First-principles data

* transition state of the gas-phase ligand exchange Pt(acac)2 + AlCl3 → Pt(acac)Cl + Al(acac)Cl2, singlet path; acac: acetylacetonate: ωB97X-D3(BJ) length of the breaking Pt–O bond 1.98 angstrom, Mayer bond index of the breaking Pt···O bond 0.79, length of the breaking Al–Cl bond 2.35 angstrom, Mayer bond index of the breaking Al···Cl bond 0.73, length of the forming Pt–Cl bond 2.65 angstrom, BO_Mayer(Pt–Cl) of the forming bond 0.37
* a-InGaZnO (In:Ga:Zn = 4:1:1), In atom (neighbours O at 2.15, 2.15, 2.16, 2.18, 2.20 and 2.25 Å; nearest metal Ga at 3.14 Å; 2.71 Å from the defect) at interstitial H (charge +1; as a hydroxyl; nearest metals Zn at 2.2 Å, Zn at 2.3 Å, In at 2.7 Å, In at 2.7 Å and In at 2.8 Å): r2SCAN (remark: not checked against measurements; a learned potential made the glass; includes a lasting rearrangement of the glass; without the cell's charged background, about 0.2 eV higher per unit of positive charge; with the core hole its sign may differ) initial-state In 1s core-level binding energy shift relative to the In average in the defect-free film 0.17 eV, In 1s binding energy shift without final-state effects, relative to the same atom in the absence of the defect 0.39 eV
* diamond cubic Si in Fd-3m, interstitial Ge, net spin 1 μB at charge +1 and 0 μB at charge 0, in a metastable form at charge 0: HISS (remark: one charge is never the lowest (negative U); such values missed their lab check) vertical photoluminescence energy for electron capture at charge +1 0.15 eV, vertical photoionisation energy for electron release from charge state 0 0.90 eV, vertical emission energy for radiative hole capture at charge state 0 0.52 eV, vertical valence-band-to-defect transition energy, initial charge +1 1.27 eV
* Ar–Rh pair (neutral atoms, isolated), spin-polarized (unrestricted), lowest state found: scalar-relativistic Hartree-Fock (remark: unlike r2SCAN's) Nα − Nβ at R = 0.25 Å 1, Nα − Nβ at R = 0.35 Å 1, Nα − Nβ at R = 2 Å 3, Nα − Nβ at R = 2.2 Å 3, Nα − Nβ at R = 2.4 Å 3
* bare Cu(111), reaction [C8H20NSi]* + HfCl4 → Cl* + [C8H20NSi]HfCl3* at a full inhibitor layer of butyl(dimethylamino)dimethylsilane (bound by SiMe2(nBu)(NMe2) → SiC8H20N* + ½ H2; 1.3 per nm²), 1.48 nm² cell: r²SCAN+rVV10 (remark: not checked against measurements) apparent barrier (transition state vs. separated reactants) 0.54 eV, activation barrier from the adsorbed state 1.11 eV, E(adsorbed products) − E(separated reactants) 0.28 eV
* gas-phase reaction B(NEt2)3 + NH3 → B(NH2)(NEt2)2 + HNEt2: r²SCAN-D4//PBE0-D3(BJ) (remark: not checked against measurements; the barrier from the reactants' complex may be much higher) one-step enthalpic barrier at 298 K, measured from the isolated reactants 112.2 kJ/mol
* amorphous SiO2 with 4.1 OH per nm², adsorbed product of the step O-SiH(NMe2)2* → O-SiH(NMeCH2)* + HNMe2 (earlier: SiH(NMe2)3 binds at O-H and loses NMe2 as HNMe2), coverage 0.69 per nm²: r²SCAN on r²SCAN+rVV10 geometries (remark: one small patch, and a learned potential made the glass; the surface is metastable, as it has a lower form; the product may have lower forms) change in vacuum level on adsorption (after minus before) -0.08 eV
* amorphous HfO2 with 6.7 OH per nm², reaction O-H* + HfI4 → O-HfI3* + HI at a full inhibitor layer of ethanol (bound by EtOH + OH* → C2H5O* + H2O; 5.9 per nm²), less one molecule per cell,, 1.19 nm² cell: r²SCAN+rVV10 (remark: an unconfirmed saddle; one patch of a glass that a learned potential made) Bader charge on the reacting O atom in the transition state -1.24 e, Bader charge on the reacting H atom in the transition state 0.11 e, Bader charge on the reacting Hf atom in the transition state 2.19 e, Bader charge on the reacting I atom in the transition state -0.09 e
* a-InGaZnO (In:Ga:Zn = 3:1:2), O atom (bonded to 4 In; 2.10 Å from the defect) at an O vacancy (charge +2; the missing O was bonded to 3 In and 1 Zn; nearest metals Zn at 1.9 Å, In at 1.9 Å, In at 2.6 Å, In at 2.9 Å and In at 3.0 Å): LAK on r²SCAN geometries (remark: such values missed their lab check; a learned potential made the glass) C_Q(¹⁷O) 2.72 MHz
* baddeleyite (zirconium(IV) oxide), zirconium-site vanadium, charge +1, atom: Zr with 7 O at 2.04 to 2.34 Å, 3.9 Å from the defect: HSE06 ΔSCF on r²SCAN geometries (remark: such values missed their lab check, which had only other elements) Zr 3d core-level shift (CLS) referenced to the ideal bulk crystal 0.42 eV
* amorphous InZnO_x (In/Zn = 1/3), Zn atom (bonded to 4 O; to 5 O without the defect; 2.67 Å from the defect) at an O vacancy (charge +2; the missing O was bonded to 1 In and 3 Zn; nearest metals Zn at 1.9 Å, In at 2.6 Å, Zn at 2.7 Å, Zn at 2.7 Å and Zn at 3.1 Å): HSE06 on r²SCAN geometries (remark: such values missed their lab check; a learned potential made the glass) ⁶⁷Zn quadrupolar coupling constant C_Q 30.3 MHz
* amorphous phase of InGaZnO4 (270 K/ps quench), O atom (bonded to 3 In and 1 Ga at 1.84 to 2.56 Å), pristine structure from quench run 1: r2SCAN (remark: such values missed their lab check; a learned potential made the glass) C_Q(¹⁷O) 2.66 MHz, electric-field-gradient (EFG) asymmetry η 0.39
* reaction Ni(iPr-amd)2* → Ni(iPr-amd)* + iPr-amd* on Ni/Si-terminated NiSi(111), iPr-amd: N,N'-diisopropylacetamidinate: harmonic transition-state theory on r²SCAN+rVV10//rev-vdW-DF2 (remark: the same calculation in rev-vdW-DF2 missed its lab check on barriers; the barrier may be far too high, as the path may not begin at the reactant's lowest pose) log10 of the forward rate constant in s⁻¹ at 200 °C 1.9, log10 of the forward rate constant in s⁻¹ at 300 °C 3.7, log10 of the forward rate constant in s⁻¹ at 400 °C 4.9, lg(k_rev/s⁻¹) at 300 °C, site-normalised, unit coverages -21.4, log10 of the reaction probability per gas-surface collision at 300 °C 0.0
* pristine Co(0001), Cl atom (in Cl2Si; bonded to Si; one of 2 alike) of reacted SiCl4 (split into Cl2Si (on Co) and 2 × Cl (on Co)), surface coverage 1.19 nm⁻²: r²SCAN+rVV10 (remark: other products may be lower) Cl–Si bond length 2.06 angstrom, height along the surface normal, measured from the adsorbate-free slab's topmost heavy atom 3.3 angstrom
* Au–Tl pair (neutral atoms, isolated), vs. Ecm, classical scattering on the repulsive part of V(r), lowest state found: scalar-relativistic r²SCAN (remark: not checked against measurements) cross section for momentum transfer at an energy of 100 eV 6.19 Å², cross section for momentum transfer at an energy of 300 eV 4.11 Å², cross section for momentum transfer at an energy of 1000 eV 2.42 Å², cross section for momentum transfer at an energy of 3000 eV 1.40 Å²
* polar orthorhombic (Pca21) ZrO2 with Sc on 6.25% of the cation sites and compensating vacancies on 1.56% of the O sites, (111) film at +2% biaxial strain, one quasi-random Zr30Sc2O63 cell, uniform polarization reversal through the tetragonal structure: PBEsol (remark: the same calculation in r2SCAN+rVV10 missed its lab check; real films switch at far lower fields) intrinsic coercive field from the maximum slope of the switching path, forward 5.6 MV/cm, intrinsic Ec from the steepest slope of the path (backward) 6.0 MV/cm
* hexagonal LuIrSn in P-62m, #189, relaxed using the r2SCAN functional: r²SCAN + spin-orbit coupling ρλ along the a axis at constant λ 28.9 ×10⁻¹⁶ Ω m², c-axis ρ₀λ figure of merit in the constant-mean-free-path approximation 11.8 ×10⁻¹⁶ Ω m², product of bulk resistivity and electron mean free path ρ0λ (constant λ, conductivity averaged over directions) 19.5 ×10⁻¹⁶ Ω m²
* zinc-blende aluminum monophosphide, interstitial titanium atom (Ti_i), growth conditions chosen to minimise the dopant's formation energy, Ti chemical potential -1.31 eV referenced to the element: r²SCAN with HSE06 band edges (remark: a lower state may be missing; not checked against measurements) defect formation energy at the valence band maximum (q = +2) 0.42 eV, defect formation energy at the valence band maximum (q = +1) 1.28 eV, formation energy with the Fermi level at midgap 2.42 eV
* dissociation of adsorbed SiClF into SiCl* and F* on Si-terminated Mo5Si3(110): optB88-vdW//rev-vdW-DF2 (remark: not checked against measurements) energy change of the surface reaction, each species adsorbed on its own 0.42 eV
* LaScO3 in its perovskite form, +2% biaxial strain in the (110) film plane, Pnma symmetry, pseudocubic axes a ≤ b, one domain, cell shape and volume fixed, 0 K: r²SCAN+rVV10 with PBEsol's Born charges and ε∞ (remark: not checked against measurements) mean static dielectric constant ε0 31.4, out-of-plane ε(0) 31.1, static dielectric constant along a 30.1, static relative permittivity along the b axis 30.1, static dielectric tensor component εcc 34.1
* GaSb in F-43m, Lomer edge dislocation, Burgers vector 1/2⟨110⟩, line along ⟨110⟩, glide plane (001), core structure: 5/7 ring, dipole array with cores 22 Å apart: r2SCAN (remark: not checked against measurements; the cell has little or no gap, so it may not be converged; the crystal between the cell's cores is strongly sheared) length of the shortest gallium-antimony bond at the Ga core 2.57 angstrom, longest Ga–Sb bond length in the Ga dislocation core 2.89 angstrom, Ga–Ga bond distance in the Ga core 2.46 angstrom
* Co/Si-terminated CoSi(100) with adsorbed CH3C(CH)NCCHN: rev-vdW-DF2 d(C_ads–Si_surf), shortest 1.89 angstrom, d(C_ads–Co_surf), shortest 1.93 angstrom, d(N_ads–Si_surf), shortest 1.77 angstrom, d(N_ads–Co_surf), shortest 1.87 angstrom, largest C-C bond length inside the adsorbate 1.51 angstrom, longest carbon-nitrogen bond length in the adsorbate 1.37 angstrom
* InP in F-43m, Sn on P's site at the intrinsic stacking fault on (111), charge -1: PBEsol on rescaled r²SCAN geometries (VASP) (remark: not checked against measurements; uncertain by about 0.005 eV from the potential step across the fault) dopant segregation energy at the site closest to the fault plane, taken from the side of the polar fault with the lower dopant energy, negative values meaning segregation is favored 0.018 eV, dopant segregation energy at the most favorable site near the fault, taken from the side of the polar fault with the lower dopant energy, negative values meaning segregation is favored 0.007 eV
* gaseous SiH3Me, name: methylsilane: r²SCAN-D4//ωB97X-D3(BJ) (remark: not checked against measurements) ionization energy without geometry relaxation 11.45 eV, ionization energy (adiabatic) 10.27 eV